Computed values

GGA-PBEsol predicts that Mg₂CdSe₂Te [Cmc2₁] has a formation energy per atom of -0.89 eV per atom. r²SCAN+SOC predicts that CuAsSe [Pnma] (remark: doubtful: it includes the strain energy of another functional's geometry) has a formation energy per atom of -0.18 eV per atom. SevenNet-0 (machine-learned potential) predicts that Li₂MgNi₃H₉ [P3̄m1] has a formation energy per atom of -0.26 eV per atom. HSE06 predicts that SnCdHg₂S₄ [I4̄] has a formation energy per atom of -0.29 eV per atom. HSE06+D3(BJ) gives ordered WS₁.₅Te₀.₅ [C2/m] (remark: doubtful: it includes the strain energy of another functional's geometry) a formation energy per atom of -0.75 eV per atom. HSE06 predicts that PdAg₅Sn₂ [P3m1] has a formation energy per atom of -0.01 eV per atom. GGA-PBEsol predicts that Cs₂LiAgCl₄ [P4mm] has a formation energy per atom of -1.61 eV per atom. r²SCAN gives SrMgAu [Pnma] a formation energy per atom of -0.64 eV per atom. SevenNet-l3i5 (machine-learned potential) predicts that SrNi4Sn2 [I4/mcm] has a formation energy per atom of -0.33 eV per atom. PET-OMat-S (machine-learned potential) gives Mo₄RuRh₇Co₄ [Fmm2] a formation energy per atom of -0.10 eV per atom. HSE06 gives Sc₃O [P6₃22] (remark: doubtful: it includes the strain energy of another functional's geometry) a formation energy per atom of -1.50 eV per atom. GGA-PBEsol gives TaMo₅Pt₁₀ [Immm] a formation energy per atom of -0.27 eV per atom.